formula, space group, system, functional, remark, highest zone-center phonon [cm⁻¹]
PbSi₂C₃, P3m1, under 6 GPa pressure, PBEsol+D3, without LO-TO splitting, 914